Calculated properties

SiBr2F10 [P21/c] by r2SCAN+rVV10 shifted to the HSE06 gap => refractive index n along [010] at λ = 589 nm 1.54, RI at 589 nm (6° from the c axis) 1.57, principal refractive index at 589 nm (axis close to the bc-plane normal) 1.77
NbCoPd [Cmcm] by r2SCAN meta-GGA => absorption cross section per unit volume of a small sphere in water from 400 to 700 nm 8.2 μm²/μm³, absorption cross section per unit volume of a small sphere in water from 700 to 1350 nm 3.4 μm²/μm³
Pt2IrO6 [C2/m] by r2SCAN+rVV10 => bulk modulus K 97 GPa
Sr3CoNb2O9 [C2/m] by HSE06 hybrid DFT => largest sphere-integrated Co moment magnitude 2.62 μ_B
CuPd2F6 [C2/c] by r2SCAN+U+rVV10 => computed minimum direct band gap 1.08 eV
Y4GeBi2Se [P2/m] by r2SCAN+rVV10 => Re(ε) at 633 nm 6.0, imaginary permittivity ε″ at 633 nm 11
Fe3Co4Rh [P4/mmm] by r2SCAN meta-GGA => reflectance trough wavelength 460 nm, dip reflectivity R_dip 53 %
Cs3K3PbI8 [R-3m] by r2SCAN+rVV10 => volume 51.3 A^3/atom
RbTl2UCl8 [P2/m] by r2SCAN+rVV10 => magnetic moment on the uranium atom 1.10 μ_B
BaPd5P2 [Immm] by r2SCAN meta-GGA => computed band gap 0.00 eV
Ba2AgIn4Sn3 [P-4m2] by r2SCAN meta-GGA => reflectance trough wavelength 650 nm, dip reflectivity R_dip 55 %
La2Rh3 [Fdd2] by r2SCAN meta-GGA => Bader partial charge averaged over La sites 1.36 e, Bader partial charge averaged over Rh sites -0.91 e
NaPr3Ge4O13 [P-1] by r2SCAN meta-GGA => O 2p electron count per atom (filled states) 5.0, O 2p-band center vs. VBM (occupied states) -2.01 eV
Ti6Fe5Co [Cmmm] by r2SCAN meta-GGA => Bader partial charge averaged over Ti sites 1.29 e, Bader partial charge averaged over Fe sites -1.30 e, Bader partial charge averaged over Co sites -1.28 e
Co3Pa(BO3)4 [C2] by r2SCAN+U => formation energy per atom -2.35 eV per atom
Hf2C [Pnma] by r2SCAN meta-GGA => imaginary part of the interband dielectric function at 3 eV 9.1, imaginary part of the interband dielectric function at 5 eV 8.6